When a complex of cadmium replacing gallium and manganese replacing gallium (Cd_Ga–Mn_Ga) in gallium(III) nitride (charge -1, spin 2, about Cs symmetry, nucleus: Ga with 4 N at 1.92 to 1.96 Å, 3.2 Å from the atom with the most spin, mean of 2 alike) is calculated with r2SCAN on HSE06 geometries, the ⁶⁹Ga quadrupole coupling constant is -4.60 MHz and the Voronoi spin population of the atom is 0.013 electrons.